Relaxed structures from a DFT study of the aqueous cleavage of the Si-N bond of SiCl(OH)2-NHSiH3 (a cluster model of nitride with leftover Cl) by H2F3⁻; 3 further explicit waters

They can include metastable forms and fragments. Learned potentials proposed many of the starting structures.

The reactants' complex (1 Cl, 3 F, 14 H, 1 N, 5 O and 2 Si atoms, charge -1, singlet), relaxed in B3LYP-D4 in a continuum of water:
26
pbc="F F F"
O -0.153 2.144 0.109
Si -1.169 1 0.646
O -0.744 -0.531 0.286
Cl -1.194 1.125 2.746
N -2.712 1.258 -0.007
Si -3.947 0.093 -0.378
F 2.668 0.526 2.436
F 3.052 -2.226 -0.354
F 2.362 1.667 0.433
O 2.626 -0.159 -1.457
O 1.213 -1.676 1.615
O 0.115 -0.623 -2.353
H 0.827 2.02 0.258
H -0.007 -0.987 0.805
H -2.958 2.232 -0.194
H -5.241 0.811 -0.461
H -3.706 -0.602 -1.669
H -4.006 -0.938 0.687
H 2.542 1.053 1.55
H 0.041 -1.5 -2.76
H 1.719 -0.278 -1.851
H 2.534 0.551 -0.767
H 2.884 -1.304 -0.847
H 1.847 -2.003 0.942
H 1.694 -0.937 2.043
H -0.287 -0.715 -1.459

The products' complex (1 Cl, 3 F, 14 H, 1 N, 5 O and 2 Si atoms, charge -1, singlet), relaxed in B3LYP-D4 in a continuum of water:
26
pbc="F F F"
O 1.987 -1.383 1.895
Si 2.128 -2.304 0.592
O 2.153 -1.585 -0.836
Cl 0.678 -3.793 0.612
N -1.423 -0.007 0.118
Si -2.74 -1.09 0.71
F 0.464 0.56 1.913
F 3.521 -3.093 0.752
F 0.12 -0.772 -1.935
O 0.552 1.86 -2.054
O -1.959 2.504 -1.184
O 1.813 2.215 0.39
H 1.345 -0.58 1.913
H 1.292 -1.251 -1.307
H -1.774 0.91 -0.239
H -2.089 -2.278 1.292
H -3.575 -1.431 -0.458
H -3.497 -0.326 1.721
H -0.711 0.222 0.87
H -1.043 2.381 -1.547
H -0.866 -0.411 -0.686
H 0.419 0.881 -2.092
H -1.899 3.28 -0.606
H 1.056 2 -1.217
H 1.323 1.597 0.996
H 2.726 1.892 0.386

An intermediate (1 Cl, 3 F, 14 H, 1 N, 5 O and 2 Si atoms, charge -1, singlet), relaxed in B3LYP-D4 in a continuum of water:
26
pbc="F F F"
O -0.543 0.241 1.507
Si 0.773 0.672 0.573
O 1.074 -0.262 -0.785
Cl 1.991 -1.063 1.797
N 1.919 1.824 1.116
Si 3.347 1.763 2.093
F -1.536 -0.825 -3.372
F -2.099 -3.121 -0.083
F -0.154 1.811 -0.291
O -0.335 -2.459 -1.569
O -2.965 -0.529 0.422
O -2.279 0.797 -1.785
H -0.326 -0.427 2.175
H 0.85 0.2 -1.61
H 1.705 2.765 0.783
H 4.432 0.921 1.533
H 3.846 3.166 2.122
H 3.11 1.354 3.499
H -1.853 -0.098 -2.682
H -2.632 0.28 -1.001
H -1.329 -2.841 -0.717
H 0.229 -1.763 -1.147
H -0.766 -1.978 -2.313
H -2.149 -0.226 0.884
H -2.797 -1.48 0.262
H -1.512 1.278 -1.411

An intermediate (1 Cl, 3 F, 14 H, 1 N, 5 O and 2 Si atoms, charge -1, singlet), relaxed in B3LYP-D4 in a continuum of water:
26
pbc="F F F"
O -1.702 -0.773 -2.56
Si -0.123 -1.06 -2.151
O 0.353 -2.258 -1.152
Cl 0.094 -2.461 -3.981
N -0.341 0.255 -0.753
Si -1.099 1.834 -1.185
F -2.133 -0.636 1.289
F 1.048 -0.116 -2.793
F -0.567 -0.875 2.96
O 0.69 1.486 2.944
O 1.34 -1.821 1.293
O 2.122 0.792 0.739
H -2.018 -1.253 -3.34
H -0.928 -0.16 -0.005
H 0.58 0.436 -0.312
H -0.606 2.831 -0.209
H -2.561 1.683 -1.075
H -0.687 2.205 -2.552
H 2.956 1.27 0.614
H -1.433 -0.754 2.082
H 0.182 0.639 2.998
H 0.025 2.166 2.756
H 0.646 -2.064 -0.216
H 0.653 -1.558 1.948
H 1.817 -0.982 1.115
H 1.693 1.175 1.546
